Y₂HfRh₂ intermetallic in P4/mbm, tetragonal, (100) facet, 10.4 Å film
functional: r²SCAN
work function: 3.27 eV

CuSbTe in Pnma, orthorhombic
functional: GGA-PBEsol
bulk modulus: 53 GPa

tin cobalt germanide SnCoGe in F4̄3m, cubic, In_Ge defect, 1 in 8
functional: r2SCAN+SOC
density of states within about 0.4 eV of the Fermi level: 0.588 states/eV per atom

nickel zinc oxide Ni₄ZnO₅ in Immm, orthorhombic, (001) facet, 7.3 Å film
functional: HSEsol
remark: not the ground state
largest spin moment on one atom: 1.708 μB

BaPt₃ intermetallic in R3̄m, rhombohedral, (112̄0) facet, 9.1 Å film
functional: optPBE-vdW
density of states within about 0.2 eV of the Fermi level: 0.774 states/eV per atom

Hf2Co3Al in P63/mmc, (10-10) surface, 13.0 Å film
functional: r²SCAN
calculated band gap: 0.00 eV

Ga3SeS2, Pb substituting for Ga (site 4 of 6) in a sheet, 1 in 18
functional: PET-OMat-S (machine-learned potential)
substitution energy: 1.52 eV

Co₂FeAl intermetallic in Fm3̄m, cubic, vanadium-on-aluminum substitution, 25% V
functional: GGA-PBEsol
density of states within about 0.4 eV of the Fermi level: 0.856 states/eV per atom
spin polarisation near the Fermi level: -34.96 %
net spin moment of the cell: 20.22 μB
largest spin moment on one atom: 2.816 μB

La2Zn4GaAl3 in P-4m2, neutral Al vacancy (5-fold site), 30-atom cell
functional: HSE
density of states within about 0.4 eV of the Fermi level: 0.316 states/eV per atom

mercury zinc telluride Hg₂Zn₅Te₇ in I4̄m2, tetragonal, V_Zn× defect (site 1 of 3), 28-atom cell, from the pure elements
functional: HSE
remark: doubtful: it includes the strain energy of another functional's geometry
defect formation energy: 3.08 eV

PtAg intermetallic in R3̄m, rhombohedral, (101̄1) facet, 7.2 Å film
functional: GGA-PBEsol
surface energy: 1.61 J/m²

calcium gallium oxide CaGa₄O₇ in C2/c, monoclinic, Ru_Ga defect (site 2 of 2), 1 in 16
functional: DFT-LDA
net spin moment of the cell: 1.001 μB

HfNbSnS6 in P312, sheet, 1 layer
functional: HSE06+D3(BJ)
remark: doubtful: it includes the strain energy of another functional's geometry
energy of formation: -1.00 eV per atom

BaCaPb intermetallic in P4/nmm, tetragonal
functional: HISS
calculated smallest direct gap: 0.810 eV

thortveitite-type In2Ge2O7 in C2/m, Pt substituting for In, 1 in 6
functional: r2SCAN+rVV10
substitution energy: 5.02 eV

RbCuFCl2 in I4/mcm, (100) surface, 3.6 Å film
functional: DFT-LDA
remark: doubtful: it includes the strain energy of another functional's geometry
surface energy: 0.32 J/m²